Hf3SnO8 (P-43m) was studied in PBE, where its lowest q = 0 optical phonon frequency ν_opt (minus sign if imaginary) equals 105.4 1/cm, its ε∞ (isotropic average) equals 5.105, its n_avg (long-wavelength limit, mean over directions) equals 2.260 and its ne − no equals 0.000.